First-principles data

## tetragonal TiAlN2(001) [rock salt (100)] on hexagonal Pr(0001)
r²SCAN+rVV10 results
work per unit area to separate the interface into two free surfaces: 1.78 J/m²
closest atomic contact across the interface: 2.77 Å
contact potential difference Φ(film) − Φ(substrate): -1.77 eV

## Ga_Si substitutional impurity at the TiSi(111)∥Si(001) interface, at a coverage of 0.56 × 10¹⁴ atoms cm⁻²
r2SCAN results
remark: an idealized interface; this method failed its lab check
dopant-induced shift of the electron Schottky barrier: 0.01 eV